DFT results

A neutral Cr-on-Mn antisite in CrMn2Si in P4/mmm (32-atom cell) was studied in PBEsol, where its density of electronic states g(E) within roughly 0.4 eV on either side of the Fermi level equals 0.788 states/eV per atom.